monoclinic C3Mg2N6Zn in #12, at 16 GPa; hybrid DFT (HSE06); theoretical energy band gap: 4.56 eV
Zn2GeSiSbP3 in P1, on the lattice of Zn2SnSiSbP3; hybrid DFT (HSE06); theoretical energy band gap: 1.36 eV
rock-salt ZnO in Fm-3m, -0.75% uniaxial strain along [001]; hybrid DFT (HSE06); theoretical energy band gap: 2.50 eV; vs observed: unstrained ZnO (phase not stated): band gap = 3.4 eV (bulk, experimental value)
MnAu2Ga in Fm-3m, +2.4% uniaxial strain along [110]; PBEsol+SOC; theoretical energy band gap: 0.00 eV